How well do first-principles methods describe SrCl2·H2O (Pnma)?

Formation energy
- calculated, DFT (r2SCAN): -1.969 eV/atom
- experiment: -1136.8 kJ/mol for SrCl2(H2O)1, or -1.9637 eV/atom (formation enthalpy, 298 K)